Crystal  Space group  Case  Theory  Remark  Result
the transition state of the gas-phase protolysis RuOF4 + N2H4 → RuO(NH2NH)F3 + HF  -  singlet path  ωB97X-D3(BJ)  -  length of the breaking Ru–F bond 2.19 Å; Mayer bond order for the Ru-F bond being cleaved 0.42; length of the breaking H–N bond 1.25 Å; Mayer bond order for the H-N bond being cleaved 0.48; length of the forming Ru–N bond 2.03 Å; Mayer's bond order for the nascent ruthenium-nitrogen bond 0.91
β-Si3N4(0001) slab capped with 6.0 OH/nm² and 6.0 NH/nm²  -  etch step (*N)2(*NH)SiF + HF(g) + HF(g) → (*N)2SiF2···*NH2 + HF(g) (HF adding across the Si-N back bond (to *NH), with a second HF as the proton's relay), 1.50 nm² surface cell  r²SCAN+rVV10  the surface is metastable, as it has a lower form  newly formed Si–F bond distance in the product state 1.70 Å; newly formed N–H bond distance in the product state 1.03 Å
Y5Ge3  P63/mcm  r2SCAN structure  DFT (PBEsol)  -  product of bulk resistivity and electron mean free path for current along a, with constant mean free path 48.8 ×10⁻¹⁶ Ω m²; ρ₀λ product along c (constant mean free path approximation) 32.4 ×10⁻¹⁶ Ω m²; resistivity-mean free path product ρλ in the constant-λ approximation (from the orientationally averaged conductivity) 41.8 ×10⁻¹⁶ Ω m²
methylated amorphous SiO2 (a model of SiOCH), with 2.8 Si-CH3 and 1.4 OH per nm²  -  trimethoxy(phenyl)silane adsorbed, 1.45 nm² cell  transition-state theory on optB88-vdW//r²SCAN+rVV10  not checked against measurements; one patch of a glass that a learned potential made; the slab may have a lower form  Arrhenius activation energy for molecular desorption (250 °C) 1.32 eV; log10 of the rate coefficient for molecular desorption in s⁻¹ at 150 °C 4.0; log10 of the rate coefficient for molecular desorption in s⁻¹ at 250 °C 7.0; log10 of the rate coefficient for molecular desorption in s⁻¹ at 350 °C 9.0; log10 of the rate coefficient for molecular desorption in s⁻¹ at 450 °C 10.5
fcc copper(111) electrodes sandwiching roughly 10 Å of melt-quenched TiN  -  most stable of 3 small sampled cells, bottom-to-top order, close-packed rows aligned, the two electrodes aligned  PBEsol + Landauer transport  the same calculation in r2SCAN missed its lab check on sharp joins of pure metals; a learned potential made the glass  AR 4.15 fΩ m²; mean electron reflection probability 82.2 %; Landauer conductance per unit area 0.1981 ×10¹⁵ S/m²
the (11-23) twin boundary in corundum Al2O3  -  -  r2SCAN meta-GGA  from thin grains and few k-points, so it can be tenths of an eV off; the two grains' band edges are offset, which narrows the gap  highest occupied level relative to the bulk valence band maximum 0.81 eV; lowest unoccupied state energy referenced to the bulk conduction-band minimum -0.18 eV
CH3CHOH(a) → CH2CHOH(a) + H(a) on the Rh(111) facet  -  -  RPBE//rev-vdW-DF2  -  intrinsic activation energy of the surface step, from the adsorbed reactant 0.73 eV
substitutional P at the Ni site 2.1 Å below the Al/Ni-terminated NiAl(110) surface  -  -  BEEF-vdW on rescaled rev-vdW-DF2 geometries  the same calculation in rev-vdW-DF2 missed its lab check on pure metals  P_Ni defect formation energy with chemical potentials from gas-phase PH3 minus 3/2 H2 for P and the ferromagnetic elemental solid for Ni 1.51 eV; E_segr from a like site at 4.2 Å depth to this site (negative if exothermic) -0.56 eV
porous organosilicate glass (SiCOH) with two methyl groups to three Si (modelled as Si27C18O45H54)  -  reaction Si-CH3 + H2 → Si-H + CH4 of one molecule with one Si-CH3 bond, at one 1.83 Å bond picked for a low product, with the attacked Si bonded to 3 O and 1 C, and the leaving C to 3 H and 1 Si at angles of 110°, 110° and 111° to the bond  rev-vdW-DF2 on r²SCAN+rVV10 geometries  barely checked against measurements; the glass is a bond-switching model; other bonds change too; probably about 0.2 eV too low, to judge by coupled cluster on molecules  energy of the activated complex relative to the free gas and the bare glass 3.02 eV; reaction barrier measured from the molecule's most stable state beside the bond 2.68 eV
trisilylamine adsorbed on Si(100)-(2×1), with one H on each dimer atom  -  intact molecule, surface coverage 0.85 nm^-2  r²SCAN+rVV10  -  closest nonbonded contact between adsorbate Si and surface H 2.85 Å
tetragonal GeO2  -  C(Ge)  DD-RSH-CAM  this charge state isn't settled  C–O nearest-neighbour bond length for charge +4 1.28 Å; Δr(C) from the lattice site, q = +4 1.03 Å; C–O nearest-neighbour bond length for charge +1 1.28 Å; Δr(C) from the lattice site, q = +1 1.09 Å; C–O nearest-neighbour bond length for charge 0 1.27 Å; Δr(C) from the lattice site, q = 0 1.08 Å
reaction C2H4* → 2 CH2* on Si-terminated MnP-type RhSi(011) (axes b < a < c)  -  -  harmonic transition-state theory on RPBE//rev-vdW-DF2  -  base-10 logarithm of the forward reaction rate constant in s⁻¹ at 200 °C -6.9; base-10 logarithm of the forward reaction rate constant in s⁻¹ at 300 °C -3.4; base-10 logarithm of the forward reaction rate constant in s⁻¹ at 400 °C -0.9; log10 kb (s⁻¹ per site, unit coverages) at 300 °C 2.6; log10 of the probability of reaction per surface impingement from the gas at 300 °C -16.2
oxygen interstitial defect in amorphous In-Ga-Zn oxide of metal composition In:Ga:Zn = 4:2:3  -  where, in charge state 0, a peroxide bond joins an O lying 1.91 Å from Zn and 2.18 Å from In to an O lying 2.22, 2.28 and 2.31 Å from three In atoms  r2SCAN meta-GGA  a learned potential made the glass; not checked against measurements, and a related check on crystals missed; one site in one model  (0/2−) CTL above the VBM 0.10 eV
fluorinated silica glass (SiOF) at 7 at.% F (simulated as Si36F8O68)  -  reaction Si-F + H2 → Si-H + HF of one molecule with one Si-F bond, at one typical bond of length 1.58 Å, where the Si under attack is bound to F at 1.58 Å and three O at 1.61, 1.61 and 1.61 Å, and the departing F to 1 Si  r²SCAN+rVV10  this method missed its lab check on reaction energies; the glass is a bond-switching model  ΔrG at 25 °C and gas partial pressures of 1 bar each, with the by-product released as a gas 1.50 eV; ΔrG at 400 °C and gas partial pressures of 1 bar each, with the by-product released as a gas 1.42 eV; ΔrG at 900 °C and gas partial pressures of 1 bar each, with the by-product released as a gas 1.34 eV
the gas-phase ion-pair formation e⁻ + HfCl2(OMe)2 → HfCl2(OMe)⁺ + OCH3⁻ + e⁻  -  -  ωB97M-V//ωB97X-D3(BJ)  not checked against measurements  Eth (thermochemical, 0 K) 10.88 eV
reaction Al(CH3)* → Al* + CH3* on Al/Sc-terminated Al3Sc(111) precovered with 9.5 C per nm²  -  surface cell area 1.16 nm²  optB88-vdW//rev-vdW-DF2  the same calculation in rev-vdW-DF2 missed its lab check on clean surfaces' barriers; the layer has a lower arrangement that the search missed; the barrier may be far too high, as the path may not begin at the reactant's lowest pose; the surface itself rearranges; may include a further rebuilding of the surface; the top lies below the separated reactants or products  change in apparent activation energy relative to the clean surface, both measured from the gas phase -1.20 eV
TiN  No. 225  under uniaxial compression along [111], all other stress components relaxed  r2SCAN meta-GGA  -  length of the most stretched Ti–N bond at 20% compressive strain 2.099 Å; length of the most stretched Ti–N bond at 21% compressive strain 2.104 Å; length of the most stretched Ti–N bond at 22% compressive strain 2.109 Å
CH3CCH2* dissociation to CH3CCH* + H* on the CoSi(100) surface exposing both Co and Si  -  -  harmonic transition-state theory on optB88-vdW//rev-vdW-DF2  the same calculation in rev-vdW-DF2 missed its lab check on barriers  base-10 logarithm of the forward reaction rate constant in s⁻¹ at 200 °C 1.2; base-10 logarithm of the forward reaction rate constant in s⁻¹ at 300 °C 3.3; base-10 logarithm of the forward reaction rate constant in s⁻¹ at 400 °C 4.8; log10 kb (s⁻¹ per site, unit coverages) at 300 °C 8.4
layered hexagonal (held flat) AlN with Mg on 16.7% of the cation sites and Ti on 16.7% of the cation sites  -  stress-free, one quasi-random Al32Mg8Ti8N48 cell  DFT (PBEsol)  not checked against measurements  energy difference from the wurtzite phase, E − E_wurtzite 45.2 meV per formula unit
non-crystalline AlOF  -  reaction Al* + 3 F* + SiI4(g) → Al vacancy + AlF2I(g) + SiFI3(g) at a top Al atom (originally bonded to 4 F and 2 O), restructured surface, 1.39 nm² supercell  ωB97M-V//r²SCAN+rVV10  r2SCAN+rVV10 missed its lab check on which materials etch; one site of one small amorphous model  total reaction energy per atom removed 5.14 eV
gas-phase DEA reaction SiH(OH)2 + e⁻ → Si(OH)2 + H⁻  -  -  CCSD(T)//ωB97X-D3(BJ)  not checked against measurements  Eth (thermochemical, 0 K) 0.98 eV
bond scission in MoO(NH2)(OH)* to give MoO(NH2)* and OH* on a β-Mo2N(001) slab terminated by Mo and N atoms  -  -  RPBE//rev-vdW-DF2  -  intrinsic activation energy of the surface step, from the adsorbed reactant 0.38 eV
SiH3(NMe2) adsorbed on bare bixbyite In2O3(111)  -  coverage 0.56 per nm², reacted: split into SiC2H8N (on In and O) and H (on O), 1 Si-H bond opened  rev-vdW-DF2//r²SCAN+rVV10  not checked against measurements; electrons probably enter the slab's conduction band, so it's sensitive to the cell and method; other products may be lower  reactive adsorption energy relative to the gas-phase molecule (negative = exothermic) -3.29 eV
gas-phase dissociation BH(OMe) → B(OMe) + H  -  -  B2GP-PLYP-D3(BJ)//ωB97X-D3(BJ)  not checked against measurements  0 K bond dissociation energy 2.38 eV
gas-phase reaction SbMe2(OEt) → SbMe2 + OEt  -  -  a collision-limit estimate on ωB97M(2)//PBE0-D3(BJ)  not checked against measurements  log10(k∞,max/s⁻¹) at 200 °C -13.4; log10(k∞,max/s⁻¹) at 300 °C -7.7; log10(k∞,max/s⁻¹) at 400 °C -3.7
wet-etch step in which aqueous HF2⁻ breaks the Nb-O bond of the Nb2O5 cluster model NbO(OH)2-ONbO(OH)2  -  3 additional explicit water molecules, 1 M etchant, pathway in which the metal first binds the incoming group  ωB97M-V/SMD//B3LYP-D4  this method missed its lab check; includes the metal's uptake of water; the metal may hold too few waters; forms with a further bridge, which can be much lower, were left out  electronic energy of the reactant complex relative to the isolated reactants -96.1 kJ mol⁻¹; electronic energy of TS1 (Nb–F bond formation and H transfer) relative to the separated reactants -96.3 kJ mol⁻¹; electronic energy of intermediate I1 (bond retained, non-aqua ligand newly attached to the metal) measured from the separated-reactant limit -159.1 kJ mol⁻¹; ΔE‡_elec (separated reactants → TS2, Nb–F bond formation) -119.7 kJ mol⁻¹; electronic energy of the second intermediate (bond intact, new non-water ligand on the metal) relative to separated reactants -184.8 kJ mol⁻¹; electronic energy change from the separated reactants to transition state 3 (hydrogen transfer) -128.9 kJ mol⁻¹
gaseous GeCl4(C2H4)  -  -  PBE0-D3(BJ)  -  d_Ge-Cl (central atom-ligand bond) 2.112 Å; smallest Ge-C interatomic distance, central atom to ligand 3.985 Å; longest center-to-ligand Ge-C distance 3.991 Å; central Ge atomic charge from intrinsic atomic orbitals 1.03 e; QTAIM charge on the central Ge 1.99 e
Cl-loss channel forming CrOCl⁻ in DEA to gaseous CrOCl2  -  -  B2GP-PLYP-D3(BJ)//ωB97X-D3(BJ)  not checked against measurements; spin-contaminated  Eth (thermochemical, 0 K) 1.81 eV
amorphous multicomponent oxide with In, Ga and Zn cations in a mole ratio of 1:3:2  -  O atom (bonded to 2 Ga and 1 Zn at 1.86 to 1.93 Å), pristine structure from quench run 5  r²SCAN with semicore states  such values missed their lab check; a learned potential made the glass  ¹⁷O quadrupole coupling C_Q (eQV_zz/h) 4.87 MHz
the reaction SiF2I* → SiFI* + F* on Si-terminated C54-TiSi2(111)  -  -  rev-vdW-DF2  not checked against measurements  ΔE_rxn (species adsorbed separately) 0.39 eV
the aqueous oxidation of the Si-Ge bond of Si(OH)3-GeH3 (a cluster model of SiGe) by HO2⁻  -  3 further explicit waters, etchant at 1 mol/L, multistep oxidation  PBE0-D3(BJ)/SMD//B3LYP-D4  this method missed its lab check  Gibbs free energy of the reactant complex relative to the separated reactants at 25 °C -22.3 kJ mol⁻¹; ΔG‡(TS1) vs. separated reactants (Si–O formation, 25 °C) 23.1 kJ mol⁻¹; free energy of the adduct intermediate relative to the isolated reactants at 25 °C 3.7 kJ mol⁻¹; relative Gibbs energy of TS2 at 25 °C (forming Ge–O, breaking Si–Ge and O–O, transferring H, separated reactants = 0) 12.4 kJ mol⁻¹; Gibbs free energy of the product complex relative to the separated reactants at 25 °C -453.6 kJ mol⁻¹
Al (single atom) / free-standing pristine 1L 1T-HfSe2  -  at its landing site  r²SCAN+rVV10  this method missed its lab check  atom-to-midplane distance of the sheet 3.22 Å